With HSE12s, we obtain for the Sc5S2(001) surface (#15) (d_slab = 15.5 Å) a density of states N(E) averaged over approximately EF ± 0.2 eV of 0.763 states/eV per atom.
With optB88-vdW, we obtain for the ZrTa4C5(110) surface (#139) (d_slab = 9.0 Å) a density of states N(E) averaged over approximately EF ± 0.2 eV of 0.269 states/eV per atom.
Calculations on the Mg5Rh6Te(010) surface (#65) (d_slab = 19.7 Å) with r2SCAN meta-GGA yield a density of states N(E) averaged over approximately EF ± 0.2 eV of 0.355 states/eV per atom.
Calculations on the Au2Ga2Sn(0001) surface (#194) (d_slab = 12.8 Å) with rev-vdW-DF2 (remark: doubtful) yield a density of states N(E) averaged over approximately EF ± 0.2 eV of 0.436 states/eV per atom.